{"compound": "orthorhombic Zn3In2Ge3N8", "space_group": "Cmm2", "system": "neutral Zn-site vacancy (V_Zn) (2-fold site), 32-atom supercell, referenced to the pure elements", "method": "SevenNet-l3i5 (machine-learned potential)", "remark": "doubtful: the cell, or its vacuum, may be too small for this result", "formation energy [eV]": 1.50}
{"compound": "Ti3Ta2NbRu6", "space_group": "P4mm", "system": "neutral Ru-on-Ti antisite (site 3 of 3), 24-atom cell, from the pure elements", "method": "DFT-HSE06", "remark": "doubtful: it includes the strain energy of another functional's geometry", "formation energy [eV]": 2.66}
{"compound": "orthorhombic Hf2ZrIrAu2Al3", "space_group": "Amm2", "system": "neutral Au-site vacancy (V_Au), 36-atom supercell, referenced to the pure elements", "method": "OFR2", "remark": "doubtful: it includes the strain energy of another functional's geometry", "formation energy [eV]": 3.29}
{"compound": "monoclinic Sr3MgAg8", "space_group": "Cm", "system": "neutral Sr self-interstitial (Sr_i), 36-atom supercell, referenced to the pure elements", "method": "PET-OMAD-S (machine-learned potential)", "remark": "doubtful: a label or description may not fit the structure that was computed", "formation energy [eV]": 1.20}